Computed values

O vacancy with 2 added F atoms near the amorphous HfO2/amorphous In2O3 interface, 1.0 Å deep in a-HfO2, measured from interface 1 by HISS (remark: one site in one model; not checked against measurements) -> EB (positive = exothermic binding) from 2 atomic F, same charge 0 on both sides of the reaction 11.21 eV
regular C-C bond with added 2 F near the interface of SiO2 on the polar faces of 4H-SiC (model 4), in the 4H-SiC, 1.1 Å away from interface 1 with SiO2, Si face (0001) by r²SCAN (remark: one site in one model; the defect moves or rebonds away from this site; not checked against measurements) -> EB (positive = exothermic binding) from 2 atomic F, same charge +2 on both sides of the reaction 5.29 eV, EB (positive = exothermic binding) from 2 atomic F, same charge 0 on both sides of the reaction 5.19 eV, binding energy (positive if bound) relative to 2 free F atoms (Fermi level at the VBM of 4H-SiC) 5.19 eV, binding energy (positive if bound) relative to 2 free F atoms (Fermi level at mid-gap of 4H-SiC) 5.19 eV